Relaxed structures from a DFT study of O on Sb's site at the Al core of the 90° Shockley partial in AlSb (F-43m)

They can include metastable forms and reference structures, such as a clean host or a free molecule. Learned potentials proposed many of the starting structures, and made any amorphous part.

The defect in the dipole's cell (Al288OSb287, charge +2, net moment 1 μB), relaxed in r2SCAN:
576
Lattice="21.3824 -21.4636 0.0156 23.9224 21.4636 -0.0279 0 0 17.4789" pbc="T T T"
Sb 17.084 -14.752 0.016
Al 19.611 -13.852 0.014
Al 27.15 -13.83 0.015
Sb 11.963 -11.199 0.027
Sb 19.567 -11.171 0.022
Sb 27.105 -11.164 0.011
Al 14.494 -10.263 0.024
Al 22.093 -10.28 0.015
Al 29.609 -10.272 0.01
Sb 14.523 -7.561 0.034
Sb 22.12 -7.6 0.024
Sb 29.623 -7.606 0.013
Al 17.076 -6.684 0.035
Al 24.645 -6.702 0.015
Al 32.135 -6.74 0.029
Al 9.43 -6.64 0.012
Sb 32.195 -4.065 0.025
Sb 24.762 -4.022 0.017
Al 19.741 -3.128 0.031
Al 27.29 -3.115 0.005
Sb 3.884 -0.457 0.005
Al 22.59 0.454 0.023
Sb 22.982 3.115 0.012
Sb 38.606 3.081 0.01
Al 18.034 4.028 -0.004
Al 25.531 4.031 0.006
Al 41.133 4.033 -0.013
Al 10.791 4.196 0.022
Sb 33.325 6.636 0.036
Sb 18.161 6.693 0.005
Sb 25.674 6.708 0.005
Al 13.231 7.648 -0.012
Al 20.668 7.591 0.002
Al 28.217 7.597 0.009
Al 35.874 7.556 0.002
Sb 13.226 10.29 -0.007
Sb 20.717 10.263 0.007
Sb 28.276 10.283 0.002
Al 15.732 11.141 0.035
Al 23.223 11.174 -0.003
Al 30.814 11.18 0.016
Sb 23.199 13.854 -0.009
Sb 30.821 13.879 -0.005
Al 18.2 14.679 -0.008
Al 25.711 14.751 -0.015
Al 20.57 18.314 -0.022
Sb 17.171 -4.001 0.054
Al 11.959 -2.874 0.129
Sb 20.028 -0.457 0.069
Al 33.298 3.933 0.088
Sb 15.705 13.797 0.079
Al 34.721 -3.273 0.216
Sb 35.262 -0.664 0.734
Sb 37.913 -0.665 1.925
Sb 7.949 -0.392 2.046
Sb 11.909 2.839 1.992
Sb 31.327 -0.501 2.13
Al 5.258 0.467 2.118
Al 26.416 0.461 2.118
Al 42.852 0.474 2.134
Al 7.153 4.032 2.141
Al 14.233 4.078 2.12
Sb 24.012 21.002 2.134
Sb 18.522 -18.326 2.185
Al 21.036 -17.423 2.182
Sb 20.892 -14.751 2.19
Sb 28.411 -14.761 2.176
Al 15.761 -13.899 2.201
Al 23.403 -13.857 2.186
Sb 15.751 -11.196 2.209
Sb 23.352 -11.182 2.193
Sb 30.839 -11.167 2.193
Al 10.691 -10.273 2.212
Al 18.288 -10.281 2.209
Al 25.859 -10.279 2.194
Al 33.355 -10.34 2.191
Sb 33.343 -7.696 2.193
Sb 10.706 -7.563 2.201
Sb 18.321 -7.588 2.227
Sb 25.88 -7.607 2.195
Al 20.865 -6.703 2.21
Al 28.39 -6.716 2.192
Al 13.248 -6.634 2.216
Sb 5.532 -4.002 2.184
Sb 20.977 -4.021 2.222
Sb 28.484 -4.041 2.188
Sb 13.283 -3.936 2.236
Al 38.272 -3.307 2.189
Al 30.997 -3.175 2.205
Al 8.071 -3.095 2.164
Al 15.868 -3.068 2.218
Al 23.524 -3.12 2.197
Sb 16.049 -0.382 2.179
Sb 23.839 -0.45 2.187
Al 18.695 0.449 2.215
Sb 4.681 3.105 2.152
Sb 19.199 3.096 2.191
Sb 26.803 3.121 2.177
Al 37.193 3.882 2.192
Al 21.734 4.007 2.189
Al 29.392 3.987 2.182
Sb 37.139 6.599 2.181
Sb 14.417 6.733 2.172
Sb 21.892 6.684 2.187
Sb 29.49 6.674 2.185
Al 32.051 7.54 2.229
Al 9.502 7.648 2.171
Al 16.929 7.578 2.188
Al 24.414 7.6 2.186
Sb 16.966 10.241 2.209
Sb 32.086 10.247 2.2
Sb 24.477 10.281 2.183
Al 19.464 11.148 2.191
Al 27.002 11.181 2.181
Sb 19.44 13.82 2.189
Sb 26.995 13.868 2.171
Al 21.934 14.735 2.177
Al 29.523 14.77 2.172
Sb 21.829 17.412 2.161
Al 24.322 18.324 2.152
Al 35.839 -6.849 2.305
Sb 34.536 3.029 2.324
Sb 35.802 -4.199 2.431
Al 33.783 0.452 2.654
Al 10.881 4.045 4.143
Sb 11.972 -0.311 4.173
Al 38.938 0.453 4.225
Sb 3.941 -0.459 4.274
Sb 27.551 -0.455 4.336
Sb 41.536 -0.462 4.256
Al 1.369 0.461 4.305
Al 9.112 0.546 4.281
Al 30.067 0.456 4.257
Sb 8.409 3.142 4.326
Sb 15.445 3.17 4.323
Al 41.131 4.024 4.335
Sb 10.764 6.713 4.317
Sb 25.607 17.425 4.337
Al 20.572 18.332 4.338
Sb 22.307 -18.343 4.357
Al 24.805 -17.442 4.35
Sb 17.08 -14.762 4.379
Sb 24.658 -14.772 4.363
Al 19.609 -13.863 4.373
Al 27.153 -13.873 4.354
Sb 11.959 -11.212 4.393
Sb 19.568 -11.182 4.383
Sb 27.09 -11.207 4.37
Al 14.489 -10.267 4.395
Al 22.093 -10.289 4.376
Al 29.585 -10.312 4.371
Sb 29.575 -7.662 4.377
Sb 14.508 -7.561 4.403
Sb 22.124 -7.61 4.383
Al 32.096 -6.885 4.378
Al 9.421 -6.655 4.385
Al 17.053 -6.651 4.405
Al 24.644 -6.706 4.376
Sb 32.089 -4.252 4.366
Sb 39.504 -4.101 4.4
Sb 24.757 -4.03 4.374
Sb 9.397 -3.946 4.372
Sb 17.123 -3.949 4.426
Al 4.199 -3.141 4.358
Al 19.709 -3.108 4.4
Al 27.28 -3.127 4.367
Al 11.966 -3.026 4.416
Sb 19.94 -0.433 4.416
Al 22.558 0.453 4.371
Al 14.829 0.554 4.384
Sb 22.976 3.11 4.366
Sb 30.647 3.085 4.393
Sb 38.584 3.108 4.355
Al 17.99 4.01 4.368
Al 25.53 4.017 4.358
Sb 33.316 6.623 4.442
Sb 18.14 6.682 4.378
Sb 25.672 6.697 4.364
Al 35.871 7.54 4.374
Al 13.23 7.648 4.354
Al 20.655 7.578 4.37
Al 28.215 7.588 4.364
Sb 13.217 10.294 4.373
Sb 20.711 10.251 4.37
Sb 28.272 10.276 4.363
Al 15.737 11.111 4.401
Al 23.217 11.167 4.367
Al 30.809 11.173 4.375
Sb 15.723 13.76 4.446
Sb 23.197 13.846 4.36
Sb 30.811 13.874 4.36
Al 18.199 14.693 4.383
Al 25.708 14.745 4.353
Al 33.282 3.919 4.509
Al 34.511 -3.3 4.608
Sb 33.997 -0.681 5.146
Sb 31.333 -0.67 6.308
Sb 7.718 -0.446 6.408
Al 42.835 0.461 6.437
Sb 18.498 -18.338 6.546
Al 21.02 -17.438 6.539
Sb 28.406 -14.756 6.536
Al 23.393 -13.871 6.546
Sb 30.846 -11.188 6.541
Al 25.847 -10.296 6.548
Al 30.95 -3.3 6.538
Al 8.015 -3.13 6.541
Sb 37.92 -0.512 6.46
Sb 23.826 -0.45 6.542
Al 5.133 0.456 6.466
Al 26.378 0.475 6.531
Sb 4.675 3.11 6.511
Sb 11.945 3.259 6.503
Al 7.148 4.042 6.503
Al 21.742 4.007 6.549
Al 29.352 4.015 6.55
Al 9.509 7.615 6.49
Al 24.418 7.59 6.549
Al 26.998 11.164 6.549
Sb 26.978 13.849 6.54
Al 29.504 14.739 6.543
Al 21.943 14.75 6.542
Sb 21.836 17.429 6.525
Al 24.332 18.336 6.518
Sb 24.034 21.016 6.452
Sb 20.88 -14.764 6.555
Al 15.806 -13.857 6.57
Sb 15.774 -11.168 6.574
Sb 23.34 -11.196 6.559
Al 10.69 -10.285 6.58
Al 18.307 -10.271 6.565
Al 33.35 -10.321 6.573
Sb 33.34 -7.672 6.585
Sb 10.694 -7.575 6.577
Sb 18.337 -7.585 6.566
Sb 25.861 -7.627 6.56
Al 35.849 -6.844 6.639
Al 20.877 -6.701 6.564
Al 28.37 -6.75 6.559
Al 13.232 -6.639 6.588
Sb 28.433 -4.088 6.559
Sb 5.491 -4.038 6.554
Sb 20.991 -4.022 6.561
Sb 13.253 -3.923 6.606
Al 38.237 -3.193 6.562
Al 23.534 -3.12 6.557
Al 15.839 -3.029 6.619
Al 18.639 0.471 6.602
Al 11.974 0.631 6.602
Sb 19.2 3.108 6.556
Sb 26.778 3.131 6.55
Al 37.291 4.005 6.577
Al 14.442 4.133 6.57
Sb 21.895 6.685 6.554
Sb 29.473 6.694 6.558
Sb 37.199 6.687 6.557
Sb 14.448 6.778 6.551
Al 16.961 7.61 6.574
Al 32.03 7.567 6.598
Sb 16.978 10.265 6.59
Sb 24.474 10.272 6.551
Sb 32.075 10.262 6.569
Al 19.482 11.147 6.558
Sb 19.459 13.811 6.553
Sb 35.818 -4.192 6.716
Sb 15.924 -0.326 6.727
Sb 34.745 3.081 6.697
Al 35.484 0.498 7.015
Sb 27.713 -0.45 8.65
Al 39.186 0.441 8.588
Al 30.319 0.453 8.608
Sb 22.293 -18.344 8.72
Al 24.789 -17.438 8.707
Sb 24.658 -14.763 8.726
Al 19.613 -13.856 8.744
Al 27.145 -13.833 8.704
Sb 27.104 -11.166 8.728
Al 22.094 -10.282 8.744
Al 29.609 -10.272 8.717
Sb 29.624 -7.606 8.739
Al 24.645 -6.7 8.743
Sb 39.5 -4.121 8.721
Sb 17.176 -4 8.741
Sb 24.763 -4.019 8.742
Al 4.203 -3.133 8.74
Al 19.747 -3.124 8.747
Al 27.29 -3.113 8.737
Sb 20.022 -0.453 8.714
Sb 41.706 -0.466 8.661
Sb 3.93 -0.449 8.691
Al 1.337 0.456 8.687
Al 8.683 0.473 8.711
Al 22.588 0.457 8.713
Sb 8.335 3.138 8.704
Sb 22.981 3.116 8.735
Sb 30.678 3.107 8.708
Sb 38.608 3.08 8.746
Al 25.529 4.027 8.736
Al 41.136 4.029 8.722
Al 10.758 4.162 8.7
Sb 25.668 6.702 8.74
Sb 10.724 6.802 8.702
Al 13.23 7.649 8.736
Al 20.702 7.619 8.747
Al 28.209 7.583 8.746
Al 35.872 7.553 8.743
Sb 13.221 10.29 8.736
Sb 20.731 10.286 8.748
Sb 28.258 10.265 8.741
Al 23.236 11.186 8.737
Sb 30.772 13.834 8.739
Sb 23.204 13.864 8.73
Al 18.202 14.682 8.73
Al 25.715 14.756 8.726
Sb 25.61 17.436 8.711
Al 20.576 18.316 8.714
Sb 17.085 -14.756 8.755
Sb 11.96 -11.202 8.769
Sb 19.568 -11.174 8.751
Al 14.494 -10.273 8.761
Sb 14.523 -7.571 8.756
Sb 22.122 -7.601 8.75
Al 9.373 -6.722 8.764
Al 17.076 -6.688 8.751
Al 32.137 -6.742 8.76
Sb 32.197 -4.066 8.762
Sb 9.29 -4.038 8.76
Al 11.827 -3.146 8.76
Sb 11.17 -0.521 8.793
Sb 15.62 3.27 8.777
Al 33.296 3.931 8.826
Al 18.116 4.089 8.766
Sb 33.322 6.633 8.775
Sb 18.198 6.743 8.76
Al 15.732 11.142 8.774
Al 30.794 11.145 8.756
Sb 15.706 13.798 8.817
Al 34.723 -3.273 8.954
Al 15.002 0.705 9.159
Sb 35.264 -0.664 9.474
Al 12.736 0.745 10.497
Sb 37.919 -0.662 10.661
Al 26.426 0.462 10.839
Al 7.061 4.103 10.835
Sb 18.522 -18.327 10.921
Al 21.035 -17.423 10.912
Sb 20.892 -14.75 10.923
Sb 28.373 -14.706 10.895
Al 15.762 -13.899 10.941
Al 23.402 -13.854 10.912
Sb 15.752 -11.193 10.949
Sb 23.351 -11.179 10.924
Sb 30.828 -11.134 10.91
Al 18.293 -10.287 10.938
Al 25.858 -10.275 10.916
Al 33.351 -10.325 10.928
Sb 33.342 -7.684 10.931
Sb 10.715 -7.555 10.947
Sb 18.326 -7.595 10.944
Sb 25.878 -7.602 10.926
Al 20.87 -6.707 10.937
Al 28.39 -6.716 10.922
Al 13.263 -6.625 10.931
Sb 5.503 -4.021 10.94
Sb 20.988 -4.024 10.936
Sb 28.48 -4.038 10.922
Sb 13.325 -3.908 10.902
Al 38.274 -3.304 10.928
Al 30.994 -3.174 10.941
Al 15.963 -3.1 10.944
Al 23.534 -3.118 10.924
Sb 31.318 -0.499 10.865
Sb 23.855 -0.448 10.884
Al 5.097 0.465 10.928
Al 42.863 0.474 10.863
Sb 4.62 3.116 10.894
Sb 19.279 3.114 10.945
Sb 26.807 3.123 10.91
Sb 11.943 3.267 10.872
Al 37.194 3.88 10.931
Al 21.791 4.025 10.937
Al 29.394 3.988 10.919
Al 14.399 4.214 10.92
Sb 37.141 6.598 10.921
Sb 21.918 6.699 10.932
Sb 29.492 6.676 10.924
Sb 14.463 6.843 10.94
Al 16.981 7.638 10.943
Al 24.433 7.608 10.929
Al 9.466 7.689 10.864
Sb 32.089 10.249 10.941
Sb 24.483 10.287 10.925
Al 19.487 11.175 10.933
Al 27.005 11.179 10.925
Sb 19.45 13.841 10.93
Sb 26.985 13.863 10.916
Al 21.944 14.748 10.918
Al 29.51 14.756 10.924
Sb 21.833 17.423 10.902
Al 24.325 18.332 10.894
Sb 24.029 21.011 10.854
Al 10.696 -10.269 10.957
Al 35.841 -6.843 11.044
Al 8.028 -3.1 10.969
Sb 16.466 -0.468 11.034
Sb 7.689 -0.41 11.015
Al 18.977 0.447 10.984
Al 32.053 7.541 10.97
Sb 16.987 10.289 10.955
Sb 34.534 3.029 11.062
Sb 35.803 -4.194 11.171
Al 33.777 0.452 11.391
Sb 41.544 -0.456 12.99
Sb 12.604 -0.367 13.031
Al 30.06 0.457 12.996
Al 38.943 0.455 12.962
Al 10.731 4.252 13.022
Sb 10.715 6.879 13.048
Sb 22.28 -18.336 13.104
Al 24.769 -17.42 13.097
Sb 17.083 -14.758 13.119
Sb 24.64 -14.754 13.105
Al 19.613 -13.859 13.111
Al 27.128 -13.839 13.093
Sb 11.964 -11.208 13.136
Sb 19.57 -11.177 13.121
Sb 27.079 -11.18 13.106
Al 22.097 -10.285 13.114
Al 29.58 -10.302 13.107
Al 14.489 -10.249 13.132
Sb 29.572 -7.653 13.113
Sb 22.121 -7.605 13.121
Sb 14.512 -7.535 13.139
Al 32.094 -6.878 13.118
Al 17.077 -6.687 13.14
Al 24.644 -6.706 13.115
Al 9.455 -6.604 13.132
Sb 32.085 -4.246 13.105
Sb 39.505 -4.093 13.141
Sb 24.753 -4.027 13.114
Sb 9.48 -3.871 13.121
Al 4.181 -3.145 13.117
Al 19.759 -3.126 13.134
Al 27.278 -3.127 13.106
Al 12.122 -3.032 13.139
Sb 3.845 -0.467 13.083
Sb 27.54 -0.453 13.075
Al 1.304 0.464 13.075
Al 22.691 0.452 13.124
Sb 15.538 3.13 13.069
Sb 23.02 3.119 13.117
Sb 30.646 3.086 13.133
Sb 38.587 3.11 13.094
Sb 8.265 3.315 13.055
Al 18.05 4.02 13.116
Al 25.56 4.029 13.104
Al 41.134 4.027 13.074
Sb 18.167 6.692 13.124
Sb 25.692 6.709 13.108
Al 35.874 7.543 13.115
Al 20.676 7.588 13.114
Al 28.231 7.601 13.107
Al 13.225 7.699 13.112
Sb 13.216 10.337 13.118
Sb 20.719 10.259 13.112
Sb 28.288 10.292 13.106
Al 15.741 11.133 13.147
Al 23.224 11.171 13.111
Al 30.826 11.195 13.117
Sb 23.195 13.848 13.103
Sb 30.84 13.901 13.103
Al 18.203 14.703 13.125
Al 25.705 14.743 13.1
Sb 25.594 17.42 13.085
Al 20.573 18.338 13.079
Sb 17.179 -4.003 13.156
Sb 20.142 -0.465 13.18
Al 15.219 0.456 13.199
Al 8.76 0.722 13.217
Al 33.282 3.92 13.249
Sb 33.318 6.626 13.183
Sb 15.726 13.778 13.189
Al 34.508 -3.296 13.347
Sb 33.991 -0.678 13.885
Al 11.036 0.911 14.825
Sb 31.327 -0.669 15.049
Sb 37.922 -0.508 15.198
Al 42.812 0.463 15.191
Sb 11.879 3.373 15.218
Al 14.417 4.104 15.25
Sb 23.998 21.013 15.222
Sb 18.493 -18.334 15.293
Al 21.014 -17.429 15.294
Sb 20.878 -14.755 15.302
Sb 28.374 -14.682 15.289
Al 23.391 -13.861 15.299
Al 15.807 -13.848 15.308
Sb 15.773 -11.157 15.312
Sb 23.338 -11.187 15.305
Sb 30.835 -11.142 15.296
Al 10.701 -10.263 15.319
Al 18.312 -10.272 15.312
Al 25.848 -10.293 15.302
Al 33.346 -10.3 15.323
Sb 33.338 -7.655 15.328
Sb 18.339 -7.589 15.324
Sb 25.859 -7.623 15.305
Sb 10.726 -7.547 15.313
Al 28.37 -6.753 15.305
Al 20.88 -6.705 15.314
Al 13.262 -6.593 15.343
Sb 28.43 -4.089 15.302
Sb 5.516 -4.031 15.292
Sb 20.997 -4.026 15.323
Al 30.947 -3.299 15.28
Al 38.237 -3.188 15.303
Al 8.05 -3.119 15.293
Al 15.924 -3.074 15.348
Al 23.541 -3.122 15.309
Sb 7.559 -0.457 15.282
Sb 23.86 -0.453 15.334
Al 18.854 0.449 15.344
Al 5.014 0.483 15.27
Al 26.401 0.476 15.295
Sb 4.635 3.14 15.263
Sb 19.246 3.106 15.303
Sb 26.79 3.135 15.302
Al 21.772 4.016 15.296
Al 29.36 4.022 15.295
Al 37.293 4.006 15.316
Al 7.08 4.135 15.279
Sb 21.909 6.692 15.299
Sb 29.483 6.703 15.301
Sb 37.202 6.688 15.296
Sb 14.435 6.759 15.275
Al 16.946 7.602 15.304
Al 24.43 7.598 15.293
Al 32.038 7.579 15.34
Al 9.484 7.672 15.266
Sb 16.974 10.26 15.329
Sb 24.482 10.278 15.293
Sb 32.088 10.278 15.31
Al 19.478 11.142 15.298
Al 27.007 11.172 15.291
Sb 19.455 13.807 15.295
Sb 26.989 13.856 15.282
Al 21.938 14.746 15.285
Al 29.517 14.748 15.285
Sb 21.827 17.425 15.268
Al 24.319 18.334 15.264
Al 35.849 -6.835 15.383
Sb 13.308 -3.874 15.406
Sb 34.746 3.082 15.436
Sb 35.817 -4.185 15.457
Sb 16.277 -0.411 15.45
Al 35.483 0.499 15.752
O 10.73 0.35 16.563
Al 9.025 0.602 17.223
Al 39.177 0.442 17.335
Sb 27.721 -0.453 17.412
Sb 41.692 -0.468 17.413
Al 30.324 0.453 17.356
Sb 8.355 3.193 17.399
Sb 25.61 17.431 17.447
Sb 22.296 -18.337 17.474
Al 24.794 -17.428 17.478
Sb 24.659 -14.756 17.481
Sb 39.495 -4.124 17.462
Sb 9.426 -3.935 17.478
Al 4.205 -3.137 17.476
Al 12.227 -0.254 17.452
Al 1.303 0.461 17.456
Al 14.76 0.611 17.453
Sb 30.682 3.107 17.452
Sb 15.521 3.186 17.462
Sb 10.726 6.83 17.452
